Simulation summary

We ran DFT (PBEsol) on V_{Se}^{0} (next to 3 Hg and 1 Zn) in Hg2ZnSe3 (mercury zinc selenide) (P3m1) (24-atom cell, from the pure elements) and found that its defect formation energy is 1.9 eV.
When V_{Pb}^{0} (site 3 of 3) in Pb3Zn2S5 (lead zinc sulfide) (Cm) (30-atom cell, from the pure elements) is calculated with PET-OMat-S (machine-learned potential), the defect formation energy is 2.2 eV.